Computed values

r2SCAN predicts that the ordered In0.8Ga0.2As0.4Sb0.6(100) surface (I-4m2, No. 119) (6.7 Å thick) has an ionization potential of 4.68 eV.
PET-MAD-S 1.6 (machine-learned potential) predicts that Ba1 Hf1 S3 (R-3c, No. 167) (remark: without LO-TO splitting) has a maximum zone-center phonon frequency (no LO-TO splitting) of 446 cm⁻¹.
LDA predicts that a neutral niobium interstitial in La1 Nb1 Si3 (P6_3/mmc, No. 194) (30-atom supercell, referenced to the pure elements) (remark: doubtful: it includes the strain energy of another functional's geometry) has a defect formation enthalpy ΔH_f of 3.29 eV.
r2SCAN predicts that Mn substituting for Rh in FeRhCo2 (I-4m2) (1 in 8) has an energy of substitution of 0.28 eV.
PBEsol predicts that In2TeS4 (I4/m) has an electron effective mass m* of 0.28 m0.
B3LYP gives KAg3ZrSe4 (P-43m) a computed band-gap energy of 2.34 eV.
PBEsol predicts that a zinc substitutional on indium (11-fold site) in Au7 In6 Sn2 (R3, No. 146) (1 of 12 replaced) has an energy of substitution of -0.05 eV.
HSE12s gives a gold substitutional on niobium in Nb3 Te4 (P6_3/m, No. 176) (16.7% Au doping) a density of states within about 0.4 eV of the Fermi energy of 0.326 states/eV per atom.